Calculated properties

Formula & Space group & Case & Method & Remark & ¹¹⁵In nuclear quadrupole coupling constant [MHz] & ηQ & Voronoi spin population of the atom [electrons] & s-projected spin magnetization within the atom's PAW sphere [electrons] & Nd↑ − Nd↓ in the atom's PAW sphere [electrons] \\
\hline
bixbyite In2O3 & Ia-3 & Mg on In's site next to Mg on In's site, charge -1, spin 1/2, on the In site with 6 O at a mean 2.18 Å and the In site with 6 O at a mean 2.19 Å, about C1 symmetry, nucleus: In with 6 O at 2.14 to 2.24 Å, 4.69 Å from the atom with the most spin & HSE06 hybrid DFT & this charge is never the stable one & -84.6 & 0.84 & 0.001 & -0.001 & 0.002 \\